We ran DFT-PBEsol on Rb2SnClBr5 (space group I4mm) (remark: doubtful) and found that its harmonic mean of the directional hole effective masses is 1.040 m₀. When Ba2SrTi3O9 (space group Cm) is calculated with DFT-PBEsol (remark: doubtful), the harmonic mean of the directional hole effective masses is 1.167 m₀. When cesium iodate (CsIO3) (space group R3m) is calculated with DFT-PBEsol, the harmonic mean of the directional hole effective masses is 0.808 m₀. We ran DFT-PBEsol on PbMg2SeTe2 (space group Cm) and found that its harmonic mean of the directional hole effective masses is 0.605 m₀. We ran rev-vdW-DF2 on tin disulfide (SnS2) (space group R-3m) and found that its harmonic mean of the directional hole effective masses is 0.922 m₀. We ran HLE17 on calcium pyroantimonate (Ca2Sb2O7) (space group P21) (remark: doubtful) and found that its harmonic mean of the directional hole effective masses is 3.569 m₀. When Cs2MnF6 (space group P-3m1) (+1% biaxial strain in the (0001) plane) is calculated with DFT (LDA) (remark: doubtful), the harmonic mean of the directional hole effective masses is 8.321 m₀. We ran rev-vdW-DF2 on diindium pentatelluride (In2Te5) (space group Cmc21) (remark: doubtful: two programs disagree under rev-vdW-DF2) and found that its harmonic mean of the directional hole effective masses is 0.365 m₀. We ran DFT-PBEsol on V4Co5Sb5 (space group I-4) (biaxially strained by +2% in the (100) plane, cell otherwise fixed) (remark: doubtful) and found that its harmonic mean of the directional hole effective masses is 1.661 m₀. We ran DFT (LDA) on C7H6As2 (space group P21) (same cell size and shape as C7H6P2) (remark: doubtful) and found that its harmonic mean of the directional hole effective masses is 2.087 m₀. We ran GLLB-SC on Cd3Zn3S2Se4 (space group Pm) and found that its harmonic mean of the directional hole effective masses is 0.339 m₀. We ran SCAN+rVV10 on BiGaSO6 (space group P312) and found that its harmonic mean of the directional hole effective masses is 0.600 m₀. We ran SCAN on rhombohedral perovskite lanthanum aluminate and found that its harmonic mean of the directional hole effective masses is 1.630 m₀ and its median energy of optical transitions is 9.725 eV. When C7H5P (space group Pc) is calculated with HSE06+D3 (remark: doubtful), the harmonic mean of the directional hole effective masses is 2.768 m₀. We ran r²SCAN+D3(BJ) on As4TeO7 (space group P-1) and found that its harmonic mean of the directional hole effective masses is 1.999 m₀. We ran r²SCAN+D3(BJ) on C16F8I2 (space group P21/c) (remark: doubtful) and found that its harmonic mean of the directional hole effective masses is 5.589 m₀. When hcp Ar (space group P63/mmc) is calculated with LDA (VWN) (remark: doubtful), the harmonic mean of the directional hole effective masses is 3.565 m₀. We ran DFT-PBEsol on MgTe (space group F-43m) (at 4.5 GPa) and found that its harmonic mean of the directional hole effective masses is 0.405 m₀. When Mg2Zn3S4Se (space group Imm2) is calculated with DFT (LDA), the harmonic mean of the directional hole effective masses is 0.478 m₀. We ran HLE17 on RbRhS2 (space group R-3m) and found that its harmonic mean of the directional hole effective masses is 1.414 m₀. When ZnTiO3 (space group I4/mcm) is calculated with DFT-PBEsol (remark: doubtful), the harmonic mean of the directional hole effective masses is 0.597 m₀. When C2H12Ga2N2 (space group P21/c) (at 4 GPa) is calculated with r²SCAN+D3(BJ) (remark: doubtful), the harmonic mean of the directional hole effective masses is 1.768 m₀. We ran vdW-DF2 on C10H4Cl2N4Se4 (space group P21/c) (same cell size and shape as C10H4Cl2N4S4) and found that its harmonic mean of the directional hole effective masses is 1.962 m₀. We ran r²SCAN+D3(BJ) on C6H6Se4 (space group P21) (at 2 GPa) (remark: doubtful) and found that its harmonic mean of the directional hole effective masses is 1.381 m₀. We ran r²SCAN+D3(BJ) on C4H5NO3 (space group P212121) (remark: doubtful) and found that its harmonic mean of the directional hole effective masses is 6.928 m₀. When Sr4TiGeO8 (space group Cmmm) (same cell size and shape as Sr4SiGeO8) is calculated with LAK (remark: doubtful), the harmonic mean of the directional hole effective masses is 1.437 m₀. When CsRbHgTe (space group P-43m) is calculated with PBEsol+D3(BJ) (remark: doubtful), the harmonic mean of the directional hole effective masses is 0.968 m₀. When Sc2AlGaN4 (space group Pm) (at 20 GPa) is calculated with DFT-PBEsol, the harmonic mean of the directional hole effective masses is 0.432 m₀. We ran DFT-r2SCAN on InGa4As3P2 (space group R3m) and found that its harmonic mean of the directional hole effective masses is 0.186 m₀. We ran DFT-PBEsol on SnBi4S7 (space group Cm) and found that its harmonic mean of the directional hole effective masses is 0.372 m₀. When KAuCdTe2 (space group P2/c) is calculated with DFT-PBEsol, the harmonic mean of the directional hole effective masses is 0.532 m₀, the GH is 4.23 GPa, the Young's modulus E in the Hill approximation is 11.66 GPa, the Poisson's ratio (Voigt–Reuss–Hill average) is 0.378 and the polycrystalline P-wave velocity is 1.898 km s⁻¹. When C18H10F3NO6S4 (space group P-1) (at 1 GPa) is calculated with rVV10 (remark: doubtful), the harmonic mean of the directional hole effective masses is 6.512 m₀.